{"formula": "Si–N bond cleavage by H3PO4 together with H3O⁺ in the silicon nitride cluster model SiF3-N(SiH3)2 in aqueous solution", "case": "3 further explicit waters, etchant at 1 mol/L, its parts already together, associative path", "xc": "r2SCAN-D4/SMD//B3LYP-D4", "remark": "this method missed its lab check", "free energy of the pre-reaction complex with respect to the isolated reactants at 25 °C [kJ mol⁻¹]": 37.4, "Gibbs free energy of the first transition state (Si-O bond formation) relative to the separated reactants at 25 °C [kJ mol⁻¹]": 43.0, "relative free energy ΔG of the adduct IM1 at 25 °C (separated reactants taken as zero) [kJ mol⁻¹]": 31.0, "ΔG‡(TS2, H transfer) measured from the separated reactants at 25 °C [kJ mol⁻¹]": 38.3, "ΔG of the second intermediate vs. separated reactants (adduct, 25 °C) [kJ mol⁻¹]": 21.6, "Gibbs energy ΔG of the Si–N bond-breaking transition state TS3 at 25 °C referenced to infinitely separated reactants [kJ mol⁻¹]": 34.2}
{"formula": "reaction of F⁻(aq) with the low-k SiOCH model cluster Si(CH3)(OH)2-CH3 that breaks the Si–C bond", "case": "3 further explicit waters, etchant at 1 mol/L, associative path", "xc": "LC-ωPBE-D3(BJ)/SMD//B3LYP-D4", "remark": "this method missed its lab check", "free energy of the pre-reaction complex with respect to the isolated reactants at 25 °C [kJ mol⁻¹]": 28.0, "Gibbs free energy of the first transition state (Si-F bond formation) relative to the separated reactants at 25 °C [kJ mol⁻¹]": 88.0, "Gibbs energy of the addition intermediate at 25 °C measured from the isolated reactants [kJ mol⁻¹]": 71.0, "relative free energy of TS2 at 25 °C (Si-C cleavage and H transfer, separated reactants taken as zero) [kJ mol⁻¹]": 183.6, "relative free energy of the product complex (PC) at 25 °C, with the sum of the isolated reactants set to zero [kJ mol⁻¹]": -50.3}
{"formula": "the aqueous cleavage of the Si-Si bond of Si(OH)3-SiH2SiH3 (a cluster model of silicon) by water", "case": "3 further explicit waters, in pure water, associative path", "xc": "DLPNO-CCSD(T)/CBS//B3LYP-D4 plus ωB97M-V/SMD solvation", "remark": "this method missed its lab check", "free energy of the pre-reaction complex with respect to the isolated reactants at 25 °C [kJ mol⁻¹]": 10.8, "relative free energy ΔG of the adduct IM1 at 25 °C (separated reactants taken as zero) [kJ mol⁻¹]": 55.6, "free-energy change at 25 °C on going from the separated reactants to the second transition state (in which Si–Si breaks and H is transferred) [kJ mol⁻¹]": 102.8, "Gibbs free energy change at 25 °C from the separated reactants to the second intermediate, with the bond broken and a new group bonded to the central atom [kJ mol⁻¹]": 69.3, "Gibbs free energy of TS3 (2 H transfers) relative to the separated reactants at 25 °C [kJ mol⁻¹]": 77.7, "relative free energy of the product complex (PC) at 25 °C, with the sum of the isolated reactants set to zero [kJ mol⁻¹]": -86.9}
{"formula": "HF2⁻ attack in water that cleaves the Ge–O bond of Ge(OH)F2-OSiH3 (a molecular model of SiGe oxide)", "case": "3 further explicit waters, etchant at 1 mol/L, associative path", "xc": "LC-ωPBE-D3(BJ)/SMD//B3LYP-D4", "remark": "this method missed its lab check", "free energy of the pre-reaction complex with respect to the isolated reactants at 25 °C [kJ mol⁻¹]": 21.7, "relative free energy ΔG of the adduct IM1 at 25 °C (separated reactants taken as zero) [kJ mol⁻¹]": -25.4, "free energy of the Ge–F bond-forming/H-transfer transition state TS2 at 25 °C relative to the reactants at infinite separation [kJ mol⁻¹]": -1.7, "ΔG of the second intermediate vs. separated reactants (adduct, 25 °C) [kJ mol⁻¹]": -29.0, "Gibbs free energy change for forming the third intermediate (adduct) from the isolated reactants at 25 °C [kJ mol⁻¹]": -37.4, "G(TS4) − G(separated reactants) for Ge-O cleavage at 25 °C [kJ mol⁻¹]": -7.3}
{"formula": "rupture of the Si–H bond on acid (H3O⁺) hydrolysis of SiH3-H in water", "case": "3 further explicit waters, etchant at 1 mol/L, direct path with no adduct", "xc": "LC-ωPBE-D3(BJ)/SMD//B3LYP-D4", "remark": "this method missed its lab check; probably too high, as the hydronium must stay beside the bond", "free energy of the pre-reaction complex with respect to the isolated reactants at 25 °C [kJ mol⁻¹]": 29.3, "relative Gibbs free energy of the TS for Si–O formation, Si–H cleavage and 3 H transfers at 25 °C (separated reactants = 0) [kJ mol⁻¹]": 131.9, "relative free energy of the product complex (PC) at 25 °C, with the sum of the isolated reactants set to zero [kJ mol⁻¹]": -10.5}
{"formula": "aqueous Si–Ge oxidation reaction between H2SO5 and the Si(OH)3–GeH3 molecular cluster model of SiGe", "case": "3 further explicit waters, etchant at 1 mol/L, its parts already together, multistep oxidation", "xc": "PBE0-D3(BJ)/SMD//B3LYP-D4", "remark": "this method missed its lab check", "free energy of the pre-reaction complex with respect to the isolated reactants at 25 °C [kJ mol⁻¹]": 9.6, "first transition-state Gibbs energy referenced to infinitely separated reactants (silicon–oxygen bond formation and 2 hydrogen transfers, 25 °C) [kJ mol⁻¹]": 62.7, "Gibbs energy of the addition intermediate at 25 °C measured from the isolated reactants [kJ mol⁻¹]": 53.9, "free energy of the second TS referenced to infinitely separated reactants (Ge–O forms, Si–Ge breaks, O–O breaks, 2 H transfers) at 25 °C [kJ mol⁻¹]": 69.2, "relative free energy of the product complex (PC) at 25 °C, with the sum of the isolated reactants set to zero [kJ mol⁻¹]": -458.9}
{"formula": "the aqueous cleavage of the Ga-O bond of Ga(OH)F(H2O)-OGa(OH)2(H2O) (a cluster model of Ga2O3) by H3PO4", "case": "3 further explicit waters, etchant at 1 mol/L, a path on which the metal first binds the new group", "xc": "LC-ωPBE-D3(BJ)/SMD//B3LYP-D4", "remark": "this method missed its lab check; includes the metal's uptake of water; the metal may hold too few waters; forms with a further bridge, which can be much lower, were left out", "free energy of the pre-reaction complex with respect to the isolated reactants at 25 °C [kJ mol⁻¹]": -47.0, "Gibbs free energy of the first transition state (Ga-O bond formation) relative to the separated reactants at 25 °C [kJ mol⁻¹]": -12.1, "ΔG of the intermediate vs. separated reactants (bond intact, new ligand other than H2O on the metal, 25 °C) [kJ mol⁻¹]": -61.5, "ΔG_TS2 relative to the free reactants (Ga-O breaking, T = 25 °C) [kJ mol⁻¹]": -8.1, "relative free energy of the product complex (PC) at 25 °C, with the sum of the isolated reactants set to zero [kJ mol⁻¹]": -51.4}
{"formula": "aqueous cleavage of the Si-O bond of Si(OSi(OH)3)F2-OSi(OH)3 (a cluster model of SiO2) by H3PO4", "case": "3 further explicit waters, etchant at 1 mol/L, associative path", "xc": "r2SCAN-D4/SMD//B3LYP-D4", "remark": "this method missed its lab check", "free energy of the pre-reaction complex with respect to the isolated reactants at 25 °C [kJ mol⁻¹]": 5.1, "Gibbs energy of the addition intermediate at 25 °C measured from the isolated reactants [kJ mol⁻¹]": 3.4}
{"formula": "aqueous cleavage of the Si-Sb bond of SiH2(OH)-SbH2 (a cluster model of antimony-doped silicon) by water (helped by NH3)", "case": "3 further explicit waters, etchant at 1 mol/L, associative path", "xc": "ωB97M-V/C-PCM//B3LYP-D4", "remark": "this method missed its lab check", "free energy of the pre-reaction complex with respect to the isolated reactants at 25 °C [kJ mol⁻¹]": 18.2, "free energy of TS1 (Si–O formation with H transfer) relative to the isolated reactants at 25 °C [kJ mol⁻¹]": 49.1, "relative free energy ΔG of the adduct IM1 at 25 °C (separated reactants taken as zero) [kJ mol⁻¹]": 41.2, "ΔG_TS2 relative to the free reactants (Si-Sb breaking, T = 25 °C) [kJ mol⁻¹]": 49.6, "Gibbs free energy change at 25 °C from the separated reactants to the second intermediate, with the bond broken and a new group bonded to the central atom [kJ mol⁻¹]": -19.7, "free energy of the H-transfer transition state TS3 relative to the isolated reactants at 25 °C [kJ mol⁻¹]": 11.2}
{"formula": "the aqueous cleavage of the Si-N bond of SiF3-NHSiH3 (a cluster model of silicon nitride) by H3PO4", "case": "2 further explicit waters, etchant at 1 mol/L, associative path", "xc": "LC-ωPBE-D3(BJ)/SMD//B3LYP-D4", "remark": "this method missed its lab check", "free energy of the pre-reaction complex with respect to the isolated reactants at 25 °C [kJ mol⁻¹]": 27.0, "relative free energy ΔG of the adduct IM1 at 25 °C (separated reactants taken as zero) [kJ mol⁻¹]": 3.7, "ΔG‡(TS2, H transfer) measured from the separated reactants at 25 °C [kJ mol⁻¹]": 17.1, "ΔG of the second intermediate vs. separated reactants (adduct, 25 °C) [kJ mol⁻¹]": -14.5, "relative free energy of the product complex (PC) at 25 °C, with the sum of the isolated reactants set to zero [kJ mol⁻¹]": -47.4}
{"formula": "Si–Ge bond oxidation reaction between Si(GeH3)3-GeH3 (cluster representation of SiGe) and the aqueous H2O2/HF system", "case": "3 further explicit waters, etchant at 1 mol/L, its parts already together, one-step oxidation", "xc": "PBE0-D3(BJ)/SMD//B3LYP-D4", "remark": "this method missed its lab check", "free energy of the pre-reaction complex with respect to the isolated reactants at 25 °C [kJ mol⁻¹]": 21.2, "activation Gibbs energy ΔG‡ with respect to separated reactants, Si–O and Ge–O bonds forming, Si–Ge and O–O bonds breaking, 4 H transfers, 25 °C [kJ mol⁻¹]": 134.5, "relative free energy of the product complex (PC) at 25 °C, with the sum of the isolated reactants set to zero [kJ mol⁻¹]": -371.5}
{"formula": "wet-etch step in which aqueous F⁻ breaks the Si-C bond of the SiC or SiCO model cluster SiF3-CH2CH2SiH3", "case": "3 further explicit waters, etchant at 1 mol/L, associative path", "xc": "LC-ωPBE-D3(BJ)/SMD//B3LYP-D4", "remark": "this method missed its lab check", "free energy of the pre-reaction complex with respect to the isolated reactants at 25 °C [kJ mol⁻¹]": 32.1, "Gibbs energy of the first transition state relative to the separated reactants (Si-F forms and Si-O forms, 25 °C) [kJ/mol]": 94.8, "Gibbs energy of the addition intermediate at 25 °C measured from the isolated reactants [kJ mol⁻¹]": 27.1, "relative free energy of TS2 at 25 °C (Si-C cleavage and H transfer, separated reactants taken as zero) [kJ mol⁻¹]": 126.9, "relative free energy of the product complex (PC) at 25 °C, with the sum of the isolated reactants set to zero [kJ mol⁻¹]": -98.8}
{"formula": "W–O bond cleavage in WO2(OH)-OWO2OH (a cluster model of WO3) by H3PO4 in aqueous solution", "case": "2 further explicit waters, etchant at 1 mol/L, a path on which the metal first binds the new group", "xc": "ωB97M-V/C-PCM//B3LYP-D4", "remark": "this method missed its lab check; includes the metal's uptake of water; the metal may hold too few waters; forms with a further bridge, which can be much lower, were left out", "free energy of the pre-reaction complex with respect to the isolated reactants at 25 °C [kJ mol⁻¹]": -53.1, "Gibbs free energy of the first transition state (W-O bond formation) relative to the separated reactants at 25 °C [kJ mol⁻¹]": -64.4, "ΔG of the intermediate vs. separated reactants (bond intact, new ligand other than H2O on the metal, 25 °C) [kJ mol⁻¹]": -60.9, "ΔG_TS2 relative to the free reactants (W-O breaking, T = 25 °C) [kJ mol⁻¹]": -17.4, "relative free energy of the product complex (PC) at 25 °C, with the sum of the isolated reactants set to zero [kJ mol⁻¹]": -32.2}
{"formula": "SiF3-NHSi(NH2)3 + H2O reaction in aqueous solution (Si–N cleavage, silicon nitride cluster model)", "case": "3 further explicit waters, in pure water, associative path", "xc": "ωB97M-V/C-PCM//B3LYP-D4", "remark": "this method missed its lab check", "free energy of the pre-reaction complex with respect to the isolated reactants at 25 °C [kJ mol⁻¹]": 17.9, "relative free energy ΔG of the adduct IM1 at 25 °C (separated reactants taken as zero) [kJ mol⁻¹]": 15.8, "ΔG of the second intermediate vs. separated reactants (adduct, 25 °C) [kJ mol⁻¹]": -32.6, "free energy of the H-transfer transition state TS3 relative to the isolated reactants at 25 °C [kJ mol⁻¹]": 24.3, "Gibbs free energy change for forming the third intermediate (adduct) from the isolated reactants at 25 °C [kJ mol⁻¹]": -12.7, "ΔG‡ of TS4 measured from the separated reactants at 25 °C (Si–N scission and H transfer) [kJ mol⁻¹]": 7.0}
{"formula": "HF-induced splitting of Ga(OH)F(H2O)-OGa(OH)2(H2O) (Ga2O3 model cluster) at its Ga–O bond with H3O⁺ as co-reactant under aqueous conditions", "case": "3 further explicit waters, etchant at 1 mol/L, its parts already together, a path on which the metal first binds the new group", "xc": "r2SCAN-D4/SMD//B3LYP-D4", "remark": "this method missed its lab check; includes the metal's uptake of water; the metal may hold too few waters; forms with a further bridge, which can be much lower, were left out", "free energy of the pre-reaction complex with respect to the isolated reactants at 25 °C [kJ mol⁻¹]": -59.1, "Gibbs free energy of the first transition state (Ga-F bond formation) relative to the separated reactants at 25 °C [kJ mol⁻¹]": -49.7, "Gibbs free energy of the first intermediate (bond intact, new non-water ligand on the metal) relative to the separated reactants at 25 °C [kJ mol⁻¹]": -79.0, "ΔG‡(TS2, H transfer) measured from the separated reactants at 25 °C [kJ mol⁻¹]": -52.8, "G_rel of intermediate 2 after coordination of a new non-water ligand to the metal and before bond cleavage (25 °C, reference: separated reactants) [kJ mol⁻¹]": -48.2, "Gibbs energy ΔG of the Ga–O bond-breaking transition state TS3 at 25 °C referenced to infinitely separated reactants [kJ mol⁻¹]": -48.2}
{"formula": "H2PO4⁻-induced splitting of Si(CH3)(NH2)2-NHSiH3 (SiCN model cluster) at its Si–N bond under aqueous conditions", "case": "3 further explicit waters, etchant at 1 mol/L, associative path", "xc": "ωB97M-V/SMD//B3LYP-D4", "remark": "this method missed its lab check", "free energy of the pre-reaction complex with respect to the isolated reactants at 25 °C [kJ mol⁻¹]": 13.1, "Gibbs free energy of the first transition state (Si-O bond formation) relative to the separated reactants at 25 °C [kJ mol⁻¹]": 27.0, "relative free energy ΔG of the adduct IM1 at 25 °C (separated reactants taken as zero) [kJ mol⁻¹]": -15.5, "ΔG‡(TS2, H transfer) measured from the separated reactants at 25 °C [kJ mol⁻¹]": 7.6, "ΔG of the second intermediate vs. separated reactants (adduct, 25 °C) [kJ mol⁻¹]": -10.4, "Gibbs energy ΔG of the Si–N bond-breaking transition state TS3 at 25 °C referenced to infinitely separated reactants [kJ mol⁻¹]": 8.2}